First-principles data

Compound	Symmetry	Case	Method	Remark	Calculated band gap [eV]
tetragonal Ta$_2$MoIr	#123	on the lattice of Ta2MoCo	HSE06	-	0.00
orthorhombic CaCdZn$_2$S$_4$	#38	+0.75% uniaxial strain along [100]	vdW-DF-cx	-	1.63
tetragonal Zr$_2$Ti$_2$GeSi	#99	-	PBEsol+DMFT	-	0.00
stannite BeCu$_2$SnSe$_4$	-	-	PBE0-1/3	doubtful: the cell isn't fully relaxed	2.05
orthorhombic Hg$_4$ZnSe$_2$Te$_3$	#44	+4.5% shear strain between [001] and [010]	rev-vdW-DF2	-	0.00
Co2HfGa	P4/mmm	+3% biaxial strain in the (001) plane	HSE06	-	0.00
tetragonal Ag$_2$GaInS$_4$	#82	-	HSE06	-	1.86
triclinic Mg$_2$Zn$_4$Se$_3$S$_2$Te	#1	-	r2SCAN	-	2.47
rhombohedral CaZrN$_2$	#166	-	LC-ωPBE	-	6.30
CsLi2Sb	Fm-3m	-	LDA	-	0.69
triclinic Ba$_4$Ca$_4$GaSn$_3$	#1	-	r2SCAN	-	0.00
rhombohedral BaSeSO$_6$	#146	+1.6% biaxial strain in the (0001) plane, other dimensions held	rVV10	-	3.10
MgZrN2	I41/amd	-2% biaxial strain in the (001) plane	MS-PBEl	-	0.91
Zr2Ta3Ir	R-3m	-	rSCAN	-	0.00
cubic SrCaAuAs	#216	on the lattice of SrCaAuSb	N12-SX	-	0.53
tetragonal Ba$_4$SrAu$_2$O$_8$	#139	-	TASK	-	1.92
trigonal CsIn$_5$Bi$_2$	#156	-	HSE03	-	0.00
Rb5NaH6	P-62m	-	HSE06	-	3.62
hexagonal TiVC$_2$	#194	-	LDA	-	0.00
tetragonal CsInS$_2$	#119	-	PBEsol	-	1.67
monoclinic Mg$_2$PbHg$_3$Se$_3$Te$_3$	#8	-	HSE06	-	1.25
trigonal YTiZr	#156	on the lattice of YScZr	HSE06	-	0.00
orthorhombic Y$_2$ScInN$_4$	#25	-3.6% uniaxial strain along [001]	HSE06	-	1.73
Be2ZnHgS4	P-42m	-	HSE06	-	2.97